First-principles data

When P substituting for C in HfNb2CN2 (I4mm) (1 in 5) is calculated with DFT-HSE06, the N(E) within ~0.4 eV of EF is 0.200 states/eV per atom. When V_N⁰ (next to 2 Mo and 4 Ti) in Ti2Mo2N3 (No. 139) (35-atom supercell, referenced to the pure elements) is calculated with r²SCAN+SOC, the energy of formation is 2.67 eV. When Zn_Ag in Ru6CoAg (No. 123) (1 in every 4 substituted) is calculated with mBEEF, the N(E) within ~0.4 eV of EF is 1.184 states/eV per atom. When the Ta6RhPt5 (001) surface (No. 71) (17.8 Å thick film) is calculated with PET-OMat-S (machine-learned potential), the surface energy σ is 2.45 J m-2. We ran DFT-PBEsol on a slab model of the (001) surface of CaMgF4 (roughly 8 angstroms thick, using the ordered phase's crystallographic axes, outermost fluorine atoms replaced by hydrogen) and found that its electron affinity (EA) is 1.01 eV. We ran PET-OMAD-S (machine-learned potential) on Ca_i⁰ in Ba4Ca5 (No. 139) (27-atom supercell, Ca-rich conditions) and found that its energy of formation is 1.38 eV. When Sc6SiSe3S2 (No. 12) is calculated with DFT-PBEsol, the min. optical phonon freq. at Γ (imag. as negative) is 111.7 cm-1. When a neutral Al vacancy (site 4 of 5) in ScAl5N6 (P3m1) (48-atom cell) is calculated with DFT-r2SCAN, the net spin magnetisation per cell is 3 μB and the largest local spin magnetic moment μ_spin is 0.612 μB. When V_F⁰ in a sheet of ZrP2O6F2 (33 atoms per supercell) is calculated with TASK, the net spin magnetisation per cell is 1 μB and the largest local spin magnetic moment μ_spin is 0.308 μB. We ran DFT-HSE06 on Au_Zn in MgHfZn2 (No. 225) (1 in every 16 substituted) and found that its N(E) within ~0.4 eV of EF is 0.263 states/eV per atom. We ran DFT-r2SCAN on Ti substituting for V in NaVO2F2 (P21) (1 in 4) and found that its substitution energy E_sub is 0.27 eV. We ran r²SCAN+D3(BJ)-ATM on V_Cs⁰ in CsGaSe2 (No. 15) (32-atom supercell, referenced to the pure elements) (remark: doubtful: it includes the strain energy of another functional's geometry) and found that its energy of formation is 4.17 eV. Experimentally, undoped Si (open-framework Si24, Cmcm) has a band gap of 1.3 eV (quasidirect). We ran DFT-HSE06 on Ti_Si (site 3 of 3) in open-framework silicon (Si24) (1 in every 36 substituted) and found that its calculated largest energy gap near the Fermi level is 0.994 eV and its calculated E_gap (HOMO-LUMO) is 0.994 eV. We ran DFT-r2SCAN on the (10-10) surface of PbSe (P63/mmc) (3.6 Å film) and found that its surface energy σ is 0.48 J m-2. We ran DFT-r2SCAN on the (110) surface of Pt8Sn (I4/mmm) (11.8 Å film) and found that its N(E) within ~0.2 eV of EF is 1.050 states/eV per atom. When In_Cd (site 1 of 5) in Cd5ZnS5Te (No. 156) (1 in every 20 substituted) is calculated with DFT-r2SCAN, the substitution energy E_sub is 1.03 eV. When As_Ge in Ni5Al2Ge (No. 12) (1 in every 4 substituted) is calculated with HLE17, the N(E) within ~0.4 eV of EF is 0.506 states/eV per atom. We ran SevenNet-0 (machine-learned potential) on Si_Al in Ni4Al (No. 12) (1 in every 6 substituted) and found that its substitution energy E_sub is -0.06 eV. When Mn_W (12-fold site) in A15 tungsten (1 in every 32 substituted) is calculated with DFT-PBEsol, the substitution energy E_sub is 0.18 eV. When TaPtTe5 (No. 63) is calculated with SOGGA, the N(E) within ~0.4 eV of EF is 0.279 states/eV per atom. We ran DFT-PBEsol on a neutral P interstitial in Ga6PSb5 (Pmm2) (24-atom cell, from the pure elements) and found that its energy of formation is 1.53 eV. We ran DFT-PBEsol on the In2AlF6 (010) surface (No. 12) (7.2 Å thick film) (remark: doubtful) and found that its electron work function is 5.67 eV. When a neutral Sn vacancy (8-fold site) in Pt3Sn2 (Cmcm) (30-atom cell) is calculated with optB88-vdW, the N(E) within ~0.4 eV of EF is 0.406 states/eV per atom. We ran MACE-MPA-0 (machine-learned potential) on BaMg2AgGa (No. 107) and found that its formation enthalpy is -0.29 eV atom⁻¹. When the (11-20) surface of CdSnAsSb (R3m) (8.9 Å film) is calculated with r²SCAN+SOC, the E_vac − E_VBM is 4.93 eV. We ran HSE06+D3 on a sheet of Hf3TiSe8 (R-3m) (1 layer) and found that its ⟨dNN⟩ is 2.608 Å, its out-of-plane distance between the outermost atoms is 3.150 Å and its a is 7.393 Å. When Pd_Ni in Fe5Pt3Ni2 (No. 123) (x_Pd = 12.5%) is calculated with DFT-PBEsol, the N(E) within ~0.4 eV of EF is 0.820 states/eV per atom, the spin polarization near the Fermi level is -39.60 %, the net spin magnetisation per cell is 64.01 μB and the largest local spin magnetic moment μ_spin is 2.838 μB. We ran DFT-r2SCAN on the Co2PdNi2 (10-11) surface (No. 166) (6.6 Å thick film) and found that its calculated bandgap is 0.00 eV. When Al_As⁰ in Ga3AlAs2Sb2 (No. 35) (32 atoms per supercell) is calculated with DFT-HSE06, the calculated E_gap (HOMO-LUMO) is 0.000 eV and the calculated largest energy gap near the Fermi level is 0.214 eV. When Ge_Ga in Sc4Pd2CuGa (No. 166) (1 in every 4 substituted) is calculated with optB88-vdW, the N(E) within ~0.4 eV of EF is 0.750 states/eV per atom. We ran DFT-r2SCAN on Sc_Cd in tetragonal copper cadmium germanium selenide (1 in every 5 substituted) and found that its substitution energy E_sub is -1.58 eV. When the cubic Rb3Bi (110) surface (9.5 Å thick film) is calculated with DFT-r2SCAN, the E_vac − E_VBM is 2.63 eV.